[AM05] Rb₂TiBr₄I₂ (010) (C2/m), 3.7 Å thick layer: EA = 4.32 eV
[PBEsol+DMFT] ZrTaCoSi₂ (I4̄m2): largest long-lived d-shell local moment in the paramagnetic state = 0.648 μ_B, maximum equal-time d-shell moment = 1.526 μ_B, quasiparticle mass renormalisation = 1.518